First-principles data

[AM05] Cu₂RbCs₃P₂ in Pm, neutral Cu-on-P antisite (Cu_P) (10-fold site), 32-atom supercell, elemental reference states (remark: doubtful: it includes the strain energy of another functional's geometry): defect formation energy = 3.64 eV
[DFT (PBEsol)] AlHg₂AgTe₄ in I4̄2m: c33 = 56.49 GPa, c44 = 21.92 GPa, VRH Poisson's ratio = 0.347